| formula | space group | system | functional | E$_{surf}$ [J/m2] |
|---|---|---|---|---|
| Y$_{3}$NiGe$_{2}$ | No. 62 | (2 0 1)-oriented surface, nonmagnetic calculation | PBEsol | 1.31 |
| Ca3Ga2Sn2GeO12 | I41/acd | (110) surface | r²SCAN | 2.01 |
| TiSe$_{3}$ | No. 11 | (1 0 2)-oriented surface | r2SCAN+rVV10 | 0.31 |
| CoNi$_{4}$Be | No. 123 | (0 0 1)-oriented surface | r²SCAN | 2.52 |
| Hf$_{2}$Sb$_{3}$Te | No. 58 | (0 1 0)-oriented surface | r2SCAN+rVV10 | 0.87 |
| Li3VO4 | Pmn21 | (010) surface | r²SCAN | 0.51 |
| Tm$_{4}$B$_{3}$C$_{4}$ | No. 2 | (1 1 0)-oriented surface | r²SCAN | 1.29 |
| In3AsS3 | R3m | (31-42) surface | r2SCAN+rVV10 | 0.37 |